When a Zn atom (bonded to 4 O; 3.65 Å from the defect) at an O vacancy holding one H (charge +1; as H on metal; the missing O was bonded to 1 In and 2 Zn; nearest metals Zn at 1.9 Å, In at 2.1 Å, Zn at 2.4 Å, Zn at 3.0 Å and Zn at 3.0 Å) in amorphous In-Ga-Zn oxide (In:Ga:Zn = 1:3:6) is calculated with LAK on r2SCAN geometries (remark: such values missed their lab check; a learned potential made the glass), the quadrupole coupling C_Q of ⁶⁷Zn is 25.1 MHz.
We ran DFT (r2SCAN) on a Zn atom (bonded to 4 O; 3.60 Å from the defect) at an O vacancy holding one H (charge -1; as H on metal; the missing O was bonded to 1 In, 1 Ga and 1 Zn; nearest metals Ga at 1.8 Å, Zn at 2.1 Å, In at 2.7 Å, In at 3.0 Å and Zn at 3.0 Å) in a-InGaZnO (In:Ga:Zn = 5:1:6) (remark: such values missed their lab check; a learned potential made the glass; it may ionize in a larger cell; metals trap two of the electrons, and in HSE06 such forms are almost never as stable as charge +1; includes a lasting rearrangement of the glass) and found that its quadrupole coupling C_Q of ⁶⁷Zn is 25.3 MHz and its field-gradient asymmetry η is 0.81.
We ran LAK on r2SCAN geometries on a Zn atom (bonded to 4 O; 3.40 Å from the defect) at interstitial H (charge -1; as a hydroxyl; nearest metals Zn at 2.4 Å, In at 2.5 Å, Zn at 2.6 Å, In at 2.6 Å and Zn at 2.8 Å) in amorphous In-Zn oxide (In:Zn = 1:3) (remark: such values missed their lab check; a learned potential made the glass; metals trap two of the electrons, and in HSE06 such forms are almost never as stable as charge +1; includes a lasting rearrangement of the glass) and found that its quadrupole coupling C_Q of ⁶⁷Zn is -15.5 MHz.
We ran DFT (r2SCAN) on a Zn atom (bonded to 4 O; 3.66 Å from the defect) at interstitial H (charge -1; as H on metal; nearest metals In at 1.7 Å, Ga at 2.9 Å, In at 2.9 Å, Ga at 3.4 Å and Ga at 3.5 Å) in amorphous InGaZnO4 of low density (5.53 g/cm³) (remark: such values missed their lab check; a learned potential made the glass; usually not the lowest form at this charge; includes a lasting rearrangement of the glass) and found that its quadrupole coupling C_Q of ⁶⁷Zn is 17.0 MHz and its field-gradient asymmetry η is 0.62.
When a Zn atom (bonded to 4 O; 3.21 Å from the defect) at an O vacancy holding two H (charge +2; as one H on metal and a hydroxyl; the missing O was bonded to 1 In and 3 Zn; nearest metals Zn at 1.9 Å, Zn at 2.0 Å, Zn at 2.4 Å, In at 2.6 Å and Ga at 3.1 Å) in a-InGaZnO (In:Ga:Zn = 1:1:4) is calculated with DFT (r2SCAN) (remark: such values missed their lab check; a learned potential made the glass; the sign means little, as η is near 1), the quadrupole coupling C_Q of ⁶⁷Zn is -21.5 MHz and the field-gradient asymmetry η is 0.96.
We ran DFT (r2SCAN) on a Zn atom (bonded to 4 O; 2.80 Å from the defect) at an O vacancy holding two H (charge +2; as one H on metal and a hydroxyl; the missing O was bonded to 1 In, 1 Ga and 2 Zn; nearest metals In at 2.0 Å, Zn at 2.2 Å, Zn at 2.4 Å, Ga at 2.6 Å and Zn at 3.5 Å) in amorphous In-Ga-Zn oxide (In:Ga:Zn = 1:1:2) (remark: such values missed their lab check; a learned potential made the glass; includes a lasting rearrangement of the glass) and found that its quadrupole coupling C_Q of ⁶⁷Zn is 10.0 MHz and its field-gradient asymmetry η is 0.40.
We ran LAK on r2SCAN geometries on a Zn atom (bonded to 4 O; 2.05 Å from the defect) at an O vacancy (charge 0; the missing O was bonded to 2 In, 1 Ga and 1 Zn; nearest metals Ga at 1.5 Å, In at 1.9 Å, Zn at 2.0 Å, In at 2.6 Å and Ga at 3.0 Å) in a-InGaZnO (In:Ga:Zn = 3:1:2) (remark: such values missed their lab check; a learned potential made the glass) and found that its quadrupole coupling C_Q of ⁶⁷Zn is 28.7 MHz.
We ran DFT (r2SCAN) on a Zn atom (bonded to 4 O; 3.45 Å from the defect) at an O vacancy (charge +2; the missing O was bonded to 1 Ga and 2 Zn; nearest metals Zn at 2.4 Å, Ga at 2.5 Å, Zn at 2.7 Å, Zn at 3.0 Å and Zn at 3.4 Å) in a-InGaZnO (In:Ga:Zn = 5:1:3) (remark: such values missed their lab check; a learned potential made the glass; includes a lasting rearrangement of the glass) and found that its quadrupole coupling C_Q of ⁶⁷Zn is 25.3 MHz and its field-gradient asymmetry η is 0.53.
When a Zn atom (bonded to 5 O; 3.48 Å from the defect) at an O vacancy (charge 0; the missing O was bonded to 3 In and 1 Ga; nearest metals In at 1.4 Å, Ga at 2.1 Å, In at 2.3 Å, In at 2.6 Å and Zn at 3.3 Å) in a-InGaZnO (In:Ga:Zn = 3:2:1) is calculated with LAK on r2SCAN geometries (remark: such values missed their lab check; a learned potential made the glass; it may ionize in a larger cell), the quadrupole coupling C_Q of ⁶⁷Zn is 18.4 MHz.
When a Zn atom (neighbours O at 1.88, 2.02 and 2.27 Å; H at 1.57 Å; nearest metal Zn at 3.11 Å; 1.57 Å from the defect) at an O vacancy holding two H (charge 0; as two H on metals; the missing O was bonded to 1 Ga and 3 Zn; nearest metals Ga at 1.8 Å, Zn at 2.0 Å, Zn at 2.2 Å, Zn at 2.2 Å and Ga at 3.0 Å) in amorphous In-Ga-Zn oxide (In:Ga:Zn = 1:3:2) is calculated with HSE06 on r2SCAN geometries (remark: such values missed their lab check; a learned potential made the glass; the sign means little, as η is near 1), the quadrupole coupling C_Q of ⁶⁷Zn is 38.9 MHz and the field-gradient asymmetry η is 0.92.
We ran DFT (r2SCAN) on a Zn atom (bonded to 5 O at 1.95 to 2.33 Å) in a-InGaZnO (In:Ga:Zn = 1:2:1) (quenched structure 1, no defects) (remark: such values missed their lab check; a learned potential made the glass) and found that its quadrupole coupling C_Q of ⁶⁷Zn is 14.7 MHz and its field-gradient asymmetry η is 0.73.
When a Zn atom (bonded to 3 O and 1 H; to 4 O without the defect; 1.69 Å from the defect) at an O vacancy holding one H (charge -1; as H on metal; the missing O was bonded to 2 Ga and 1 Zn; nearest metals Ga at 1.3 Å, Ga at 2.0 Å, Zn at 2.1 Å, Ga at 3.1 Å and Ga at 3.3 Å) in amorphous Ga-Zn oxide (Ga:Zn = 2:1) is calculated with HSE06 on r2SCAN geometries (remark: such values missed their lab check; a learned potential made the glass; metals trap two of the electrons, and in HSE06 such forms are almost never as stable as charge +1; the sign means little, as η is near 1), the quadrupole coupling C_Q of ⁶⁷Zn is -27.8 MHz.
We ran LAK on r2SCAN geometries on a Zn atom (bonded to 4 O at 1.89 to 2.05 Å) (the higher in coupling of 2 such) in amorphous ternary oxide containing gallium and zinc in a mole ratio of 1 to 1 (quenched structure 1, no defects) (remark: such values missed their lab check; a learned potential made the glass) and found that its quadrupole coupling C_Q of ⁶⁷Zn is 24.1 MHz.
When a Zn atom (bonded to 4 O; 3.80 Å from the defect) at an O vacancy holding one H (charge +1; as H on metal; the missing O was bonded to 2 In and 2 Zn; nearest metals Zn at 1.9 Å, In at 2.1 Å, In at 2.3 Å, Zn at 2.9 Å and Zn at 3.5 Å) in amorphous ternary oxide containing indium and zinc in a mole ratio of 1 to 2 is calculated with DFT (r2SCAN) (remark: such values missed their lab check; a learned potential made the glass), the quadrupole coupling C_Q of ⁶⁷Zn is 19.0 MHz and the field-gradient asymmetry η is 0.43.
We ran HSE06 on r2SCAN geometries on a Zn atom (bonded to 4 O; to 5 O without the defect; 2.08 Å from the defect) at an O vacancy (charge 0; the missing O was bonded to 2 In and 1 Zn; nearest metals In at 2.0 Å, Zn at 2.1 Å, In at 2.6 Å, In at 2.7 Å and Ga at 3.4 Å) in a-InGaZnO (In:Ga:Zn = 3:1:1) (remark: such values missed their lab check; a learned potential made the glass; it may ionize in a larger cell) and found that its quadrupole coupling C_Q of ⁶⁷Zn is -14.7 MHz.
We ran LAK on r2SCAN geometries on a Zn atom (neighbours O at 1.91, 1.96, 1.97 and 2.04 Å; nearest metal In at 2.91 Å; 3.96 Å from the defect) at interstitial H (charge +1; as a hydroxyl; nearest metals In at 2.3 Å, Zn at 2.5 Å, In at 2.6 Å, In at 2.6 Å and In at 2.9 Å) in amorphous ternary oxide containing indium and zinc in a mole ratio of 1 to 1 (remark: such values missed their lab check; a learned potential made the glass) and found that its quadrupole coupling C_Q of ⁶⁷Zn is 14.2 MHz and its field-gradient asymmetry η is 0.41.
When a Zn atom (bonded to 3 O and 1 H; to 4 O without the defect; 1.66 Å from the defect) at an O vacancy holding one H (charge +1; as H on metal; the missing O was bonded to 4 Zn; nearest metals Zn at 1.7 Å, Zn at 2.1 Å, Zn at 2.7 Å, Zn at 2.7 Å and Ga at 3.2 Å) in amorphous Ga-Zn oxide (Ga:Zn = 1:5) is calculated with LAK on r2SCAN geometries (remark: such values missed their lab check; a learned potential made the glass), the quadrupole coupling C_Q of ⁶⁷Zn is 17.8 MHz.